DFT results

Compound	Functional	Remark	log10 of an upper bound on the high-pressure rate constant in s⁻¹ at 200 °C	log10 of an upper bound on the high-pressure rate constant in s⁻¹ at 300 °C	log10 of an upper bound on the high-pressure rate constant in s⁻¹ at 400 °C
gas-phase reaction [Ca(OMe)2]2 → 2 Ca(OMe)2	a collision-limit estimate on ωB97M(2)//PBE0-D3(BJ)	not checked against measurements	-7.5	-2.9	0.4